Calculated properties

MgSn2F6 in P21/c, (011) surface, ending in Sn over F by r2SCAN => vertical relaxation of surface tin (negative towards the centre of the slab) -0.80 angstrom
DyCo(CN)6 in #194, (10-10) face, outermost layer 2 N, subsurface Dy by r2SCAN => vertical relaxation of surface nitrogen (negative towards the centre of the slab) 0.29 angstrom
monoclinic SnF2, (1 0 -1) face, outermost layer F, subsurface Sn by r2SCAN => vertical relaxation of surface fluorine (negative towards the centre of the slab) -0.81 angstrom
PbS in Pm-3m, (211) surface, ending in PbS over PbS by r2SCAN => vertical relaxation of surface sulfur (negative towards the centre of the slab) -0.06 angstrom, vertical relaxation of surface lead (negative towards the centre of the slab) -0.27 angstrom
Heusler PrAu2In, (1 1 0) face, outermost layer PrAu2In, subsurface PrAu2In by r2SCAN => vertical relaxation of surface praseodymium (negative towards the centre of the slab) 0.10 angstrom, vertical relaxation of surface gold (negative towards the centre of the slab) -0.08 angstrom, vertical relaxation of surface indium (negative towards the centre of the slab) -0.01 angstrom
4H-ZnS in P63mc, (10-10) surface, ending in half a plane of Zn2S2 over ZnS by r2SCAN => vertical relaxation of surface zinc (negative towards the centre of the slab) -0.51 angstrom, vertical relaxation of surface sulfur (negative towards the centre of the slab) 0.16 angstrom
KBiP2S7 in #14, (0 1 0) face, outermost layer S, subsurface KS by r2SCAN+rVV10 => vertical relaxation of surface sulfur (negative towards the centre of the slab) 0.10 angstrom
Zr8C2N in C2/m, (100) surface, ending in Zr over Zr3C by r2SCAN => vertical relaxation of surface zirconium (negative towards the centre of the slab) -0.07 angstrom
Nb2MoRh in P4/mmm, (001) surface, ending in half a plane of Rh over Nb by r2SCAN => vertical relaxation of surface rhodium (negative towards the centre of the slab) -0.27 angstrom
La5Nb2O12 in C2/m, (11-2) surface, ending in O over NbO4 by r2SCAN => vertical relaxation of surface oxygen (negative towards the centre of the slab) -0.25 angstrom
SrCuO2(O2) in #2, (1 0 0) face, outermost layer O, subsurface O, O and Sr by r2SCAN => vertical relaxation of surface oxygen (negative towards the centre of the slab) -0.53 angstrom
TmNiB4 in #55, (1 0 0) face, outermost layer B (out of TmNiB2), subsurface B, TmNiB (out of TmNiB2) and B by r2SCAN => vertical relaxation of surface boron (negative towards the centre of the slab) -0.43 angstrom